| Compound | Space group | System | Theory | Remark | Result |
|---|---|---|---|---|---|
| diamond cubic Si | Fd-3m | Au on Si's site next to In on Si's site, charge +1, spin 1/2, about Cs symmetry, nucleus: Au with 3 Si at 2.40 to 2.43 Å and 1 In at 2.73 Å, part of the defect, 2.4 Å from the atom with the most spin | DD-PBE0 on HSE06 geometries | - | Voronoi atomic spin population ρ 0.124 electrons |
| wurtzite AlN | - | Y on the Al site complexed with Ti on the Al site, charge -1, spin 1, about Cs symmetry, nucleus: Ti with 5 N at 2.04 to 2.69 Å, part of the defect and with the most spin | DD-PBE0 on HSE06 geometries | - | Voronoi atomic spin population ρ 1.502 electrons |
| ordered Hf0.5Zr0.5O2 | Pc | Y on the Hf site complexed with Sc on the Hf site, polar orthorhombic phase, Hf and Zr in alternate (001) planes, charge -1, spin 1/2, about C1 symmetry, nucleus: Sc with 7 O at 2.05 to 2.32 Å, part of the defect, 2.05 Å from the atom with the most spin | PBEsol on HSE06 geometries | this charge is never the stable one | Voronoi atomic spin population ρ -0.012 electrons |
| cubic MgO | Fm-3m | Mg vacancy complexed with Ti on the Mg site, charge -2, spin 1, about C2v symmetry, nucleus: Ti with 6 O at 2.09 to 2.21 Å, part of the defect and with the most spin | DD-PBE0 on HSE06 geometries | - | Voronoi atomic spin population ρ 1.692 electrons |
| cubic Y2O3 | Ia-3 | Cl on O's site, charge 0, spin 1/2, about C1 symmetry, nucleus: Y with 6 O at 2.23 to 2.37 Å, 3.54 Å from the atom with the most spin | PBEsol on HSE06 geometries | - | Voronoi atomic spin population ρ 0.132 electrons |
| 3C-SiC | F-43m | Mo on Si's site, 3C polytype, charge +1, spin 1/2, about D2d symmetry, nucleus: Si with 4 C at 1.88 to 1.89 Å, 5.34 Å from the atom with the most spin, mean of 8 alike | PBEsol on HSE06 geometries | - | Voronoi atomic spin population ρ 0.001 electrons |
| monoclinic HfO2 | P21/c | Al on Hf's site next to Ta on Hf's site, charge +1, spin 1/2, about C1 symmetry, nucleus: Hf with 7 O at 2.03 to 2.28 Å, 2.28 Å from the atom with the most spin | PBEsol on HSE06 geometries | a lower, rearranged state exists | Voronoi atomic spin population ρ -0.010 electrons |
| ZrSiO4 | I41/amd | F on O's site next to a vacancy of Si, charge 0, spin 1/2, about Cs symmetry, nucleus: Si with 4 O at 1.62 to 1.64 Å, 4.33 Å from the atom with the most spin, mean of 2 alike | DD-PBE0 on HSE06 geometries | - | Voronoi atomic spin population ρ 0.000 electrons |
| zinc-blende Si0.5Ge0.5 | - | Sb on the Si site complexed with P on the Ge site, an ordered alloy, charge +1, spin 1/2, about C3v symmetry, nucleus: Si with 4 Ge at 2.39 to 2.40 Å, 9.64 Å from the atom with the most spin, mean of 3 alike | PBEsol on HSE06 geometries | - | Voronoi atomic spin population ρ 0.006 electrons |
| diamond-cubic Ge | - | O interstitial complexed with a substitutional N dopant, at the measured lattice, charge 0, spin 1/2, about C1 symmetry, nucleus: Ge with 4 Ge at 2.45 Å, 4.03 Å from the atom with the most spin, the lower in isotropic coupling's size of 2 such | r2SCAN on HSE06 geometries | - | Voronoi atomic spin population ρ 0.037 electrons |
| hexagonal GaN | - | Mn on the Ga site complexed with As on the N site, charge +1, spin 3/2, about Cs symmetry, nucleus: Ga with 4 N at 1.93 to 1.95 Å, 3.29 Å from the atom with the most spin, mean of 2 alike | HSE06 | - | Voronoi atomic spin population ρ 0.011 electrons; local s-channel spin population (PAW-sphere projection) 0.004 electrons; p-orbital spin population in the atom's PAW sphere 0.006 electrons; atomic d spin population ρ_d (PAW sphere) 0.002 electrons |
| alpha-quartz SiO2 | P3221 | Hf on Si's site next to N on O's site, charge +2, spin 1/2, about C1 symmetry, nucleus: Si with 4 O at 1.58 to 1.74 Å, 2.74 Å from the atom with the most spin | r2SCAN on HSE06 geometries | - | Voronoi atomic spin population ρ 0.003 electrons |
| zinc-blende InP | F-43m | In vacancy complexed with O on the P site, charge -1, spin 1/2, about Cs symmetry, nucleus: In with 4 P at 2.53 to 2.60 Å, 6.36 Å from the atom with the most spin, mean of 2 alike | DD-PBE0 on HSE06 geometries | - | Voronoi atomic spin population ρ 0.008 electrons |
| bixbyite In2O3 | Ia-3 | P on O's site, charge +2, spin 1/2, about C1 symmetry, nucleus: P with 1 O at 1.61 Å and 3 In at 2.36 to 2.74 Å, part of the defect and with the most spin | HSE06 | this charge is never the stable one | Voronoi atomic spin population ρ 0.601 electrons; local s-channel spin population (PAW-sphere projection) 0.010 electrons; p-orbital spin population in the atom's PAW sphere 0.321 electrons; atomic d spin population ρ_d (PAW sphere) 0.009 electrons |
| rutile TiO2 | P42/mnm | Rh on the Ti site, charge +1, spin 1, about Cs symmetry, nucleus: Rh with 6 O at 1.82 to 1.99 Å, part of the defect and with the most spin | HSE06 | - | Voronoi atomic spin population ρ 1.097 electrons; local s-channel spin population (PAW-sphere projection) 0.003 electrons; atomic d spin population ρ_d (PAW sphere) 1.092 electrons |
| monoclinic ZrO2 | P21/c | F on O's site next to Ga on Zr's site, charge +1, spin 1/2, on the O site with 3 Zr at a mean 2.09 Å, about C1 symmetry, nucleus: Ga with 5 O at 1.90 to 2.12 Å, part of the defect, 2.12 Å from the atom with the most spin | r2SCAN on HSE06 geometries | a lower, rearranged state exists | Voronoi atomic spin population ρ -0.009 electrons |